Simulation summary

## palladium hafnium sulfide (Pd2HfS6) [P-3m1]
G0W0@r²SCAN, with spin-orbit coupling where it matters, averaged at 300 K, over all directions results
mean electron mass by G0W0: 0.70 mₑ

## palladium tin sulfide (Pd2SnS6) [P-3m1]
G0W0@r²SCAN, with spin-orbit coupling where it matters, averaged at 300 K, over all directions results
mean electron mass by G0W0: 0.68 mₑ